Simulation summary

When Ba2ZnAsP [Ima2] is calculated with WC, the energy of mixing from Ba2ZnAs2 and Ba2ZnP2 in the Ibam structure is 3.161 meV/atom.